Computed values

## CH₃CH₂O on Mo(110) with 1.8 preadsorbed CH₂CHCHCH₂ per nm², supercell area of 1.12 nm²
RPBE//rev-vdW-DF2 results
remark: the same calculation in rev-vdW-DF2 missed its lab check on clean surfaces; the layer has a lower arrangement that the search missed
formation energy w.r.t. CH₄(g) + H₂O(g) + H₂(g): 1.17 eV
change in E_ads with respect to the pristine surface (positive = less strongly bound): 0.20 eV

## OCFO adsorbed on Ir(100)
r²SCAN+rVV10//rev-vdW-DF2 results
remark: the same calculation in rev-vdW-DF2 missed its lab check
formation energy w.r.t. H₂O(g) + CH₄(g) + HF(g) + H₂(g): 1.55 eV